At the r2SCAN+rVV10 level, LaThAs₂ [#123] shows an E_form of -1.74 eV per atom.
According to r2SCAN meta-GGA, DyErNi₃P₃O [#129] has an E_form of -1.57 eV per atom.
At the r2SCAN meta-GGA level, Zr₂Nb₆In [#139] shows an E_form of -0.08 eV per atom.
According to r2SCAN meta-GGA, Li5Ti10VO20 [I-4] has an E_form of -2.98 eV per atom.
According to r2SCAN meta-GGA, NbAs [#109] has an E_form of -0.79 eV per atom.
According to r2SCAN meta-GGA, TlGe₂Te₃ [#44] has an E_form of -0.08 eV per atom.
At the r2SCAN+rVV10 level, Tl₆Ti₂O₆S [#59] shows an E_form of -1.73 eV per atom.
According to r2SCAN+rVV10, KLiBa₂Ag₂Po₂Te₄ [#59] has an E_form of -1.07 eV per atom.
According to r2SCAN meta-GGA, ScAlB4 [Cmmm] has an E_form of -0.53 eV per atom.
According to r2SCAN+rVV10, BaNiP₂O₇ [#62] has an E_form of -2.49 eV per atom.
At the r2SCAN meta-GGA level, K₂Na₆PdGa [#129] shows an E_form of -0.12 eV per atom.
According to r2SCAN+rVV10, Cu6HfTaTe7I [R3m] has an E_form of -0.35 eV per atom.
At the HSE06 hybrid DFT level, LaTa₇O₁₉ [#6] shows an E_form of -3.03 eV per atom.
At the r2SCAN+U level, CuGaO₂ [#33] shows an E_form of -1.48 eV per atom.
At the HSE06 hybrid DFT level, Ca₂Mg₂(CN₂)N₂ [#166] shows an E_form of -0.84 eV per atom.
According to r2SCAN meta-GGA, Cs₂HfTaON₃ [#61] has an E_form of -1.59 eV per atom.
According to r2SCAN+U, SrMn2O3 [P-3m1] has an E_form of -2.24 eV per atom.
At the r2SCAN+rVV10 level, CsRbAgTaTe4 [P-1] shows an E_form of -0.74 eV per atom.
At the HSE06 hybrid DFT level, MgSnN₂ [#55] shows an E_form of -0.35 eV per atom.
According to r2SCAN meta-GGA, Ta₃Mo₄Re₂Fe [#123] has an E_form of -0.14 eV per atom.
At the r2SCAN meta-GGA level, Li2SiP2 [Fdd2] shows an E_form of -0.61 eV per atom.
At the r2SCAN meta-GGA level, beta-LiGaO₂ shows an E_form of -2.22 eV per atom.
At the r2SCAN meta-GGA level, NaBa₃Pd₃Si₂₀ [#223] shows an E_form of -0.27 eV per atom.
At the r2SCAN meta-GGA level, Gd₂Si₂O₇ [#14] shows an E_form of -3.43 eV per atom.
At the HSE06 hybrid DFT level, GaAl₃O₆ [#146] shows an E_form of -2.84 eV per atom.
At the r2SCAN+rVV10 level, WC-type TaAs shows an E_form of -0.66 eV per atom.
According to r2SCAN meta-GGA, TiPt₅Zn₂ [#123] has an E_form of -0.77 eV per atom.
At the r2SCAN+U level, Cu₂(NH₃)₄SO₄ [#114] shows an E_form of -0.68 eV per atom.
According to r2SCAN+rVV10, LiAgCuAlSe₄ [#82] has an E_form of -0.57 eV per atom.
At the r2SCAN+rVV10 level, Ta₅SiSb₂ [#140] shows an E_form of -0.26 eV per atom.
At the r2SCAN meta-GGA level, Cu₂Ga₃AsSe₂S₂ [#119] shows an E_form of -0.58 eV per atom.
At the HSE06+D3 level, SnGeTeS [R3m] shows an E_form of -0.25 eV per atom.